Computed values

Calculations on DyInO3 [P63cm] with G0W0@r²SCAN (remark: 4f levels left out) yield a min. Eg^dir (G0W0, r2SCAN start) of 4.23 eV and an Eg,dir − Eg (G0W0 on r2SCAN) of 0.28 eV. With G0W0@r²SCAN, we obtain for KInTe2 [I4/mcm] (start: r²SCAN) a min. Eg^dir (G0W0, r2SCAN start) of 2.41 eV and an Eg,dir − Eg (G0W0 on r2SCAN) of 0.26 eV.